According to r²SCAN0, ordered Sc<sub>2</sub>Se<sub>1.75</sub>S<sub>1.25</sub> (space group C2) (remark: doubtful: it includes the strain energy of another functional's geometry) has a mixing enthalpy with respect to Fddd Sc<sub>2</sub>S<sub>3</sub> and Fddd Sc<sub>2</sub>Se<sub>3</sub> of 8.469 meV/atom.